First-principles data

formula	case	theory	E_vac − E_CBM [eV]
ZnSe	(10-10) film, about 10 Å thick	PBE	3.84